Computed values

compound; space group; theory; result
K₄Ag₃Cl₁₀; I4/mmm, tetragonal; r2SCAN+rVV10; cell volume per atom 26.2 Å³/atom
TiV₂Fe₃; P4/mmm, tetragonal; r2SCAN meta-GGA; "interband part of Im ε(ω) at a photon energy of 0.5 eV 57; interband part of Im ε(ω) at a photon energy of 0.75 eV 33; interband part of Im ε(ω) at a photon energy of 1 eV 28; interband part of Im ε(ω) at a photon energy of 1.25 eV 26; interband part of Im ε(ω) at a photon energy of 1.5 eV 24; interband part of Im ε(ω) at a photon energy of 2 eV 18"
RbTl₂AgBr₄; Cmcm, orthorhombic; r2SCAN+rVV10; "Ag 4d-band center vs. VBM (occupied states) -2.67 eV; Br 4p orbital occupancy per atom 5.5; Br 4p-band center vs. VBM (occupied states) -2.14 eV"
K₂Np₂Se₅; Cmce, orthorhombic; r2SCAN+rVV10; "Np spin moment magnitude (with SOC) 2.93 μ_B; net spin moment with SOC 5.76 μB per formula unit"
Ba₂FeScO₅; Cmc2₁, orthorhombic; r2SCAN+U; ΔEf -2.88 eV atom⁻¹
La3Ru2In3; C2/m; r2SCAN meta-GGA; "C_abs/V of a small sphere in water (400–700 nm) 16 μm²/μm³; C_abs/V of a small sphere in water (700–1350 nm) 5.7 μm²/μm³"
V₂MnIr; F-43m, cubic; r2SCAN meta-GGA; "m(Mn) 3.49 μ_B; m(Ir) 0.15 μ_B"
CdGa₂I₂Br₂; C2/m, monoclinic; r2SCAN+rVV10 shifted to the HSE06 gap; "theoretical E_onset − Eg 0.32 eV; absorption threshold for vertical transitions at α = 10 μm⁻¹ 3.19 eV; direct absorption coefficient at 589 nm 0.00 per μm; maximum theoretical PV efficiency for a 0.5-micrometer-thick absorber (direct absorption only) 5.2 %"
CuGaTe₄Cl₄; P2₁/c, monoclinic; HSE06 hybrid DFT; "theoretical smallest valence-to-conduction band separation at the same k-point 1.78 eV; theoretical fundamental gap including spin–orbit effects 1.39 eV; theoretical lowest direct energy gap with spin–orbit effects 1.64 eV"
Mg₃ZrNi₄; P4/mmm, tetragonal; r2SCAN meta-GGA; "zirconium 4d density of states at the Fermi energy per eV per zirconium atom 0.59; nickel 3d density of states at the Fermi energy per eV per nickel atom 0.37"
MgZrTi; P4/nmm, tetragonal; r2SCAN meta-GGA; "nearest-neighbour spacing d(Ti–Ti) 2.88 angstrom; nearest-neighbour spacing d(Mg–Mg) 3.02 angstrom; first-neighbor distance r(Zr–Ti) 3.02 angstrom"
CaNi₂O₄; C2/m, monoclinic; r2SCAN+U; "electron effective mass me* at 19° from the (001) normal 1.6 m₀; effective electron mass in the b direction 1.9 m₀; electron effective mass at 19° from the a axis 7.9 m₀"